DFT results

crystal	symmetry	method	ΔE_f [eV per atom]
Cu₅NiSn₃Sb₃	R3	PBEsol	-0.1